First-principles data

r2SCAN+rVV10 run on hydroxylated (101) surface of α-cristobalite SiO2 with 4.9 single silanol groups nm⁻², etch step (*O)2SiF2 + H2O(g) → (*O)SiF2(OH) + *OH (H2O breaking the Si-O back bond; once the site has reacted with 1 HF), 1.63 nm² slab cell finished: length of the new Si-O bond in the product = 1.60 Å, length of the new O-H bond in the product = 0.96 Å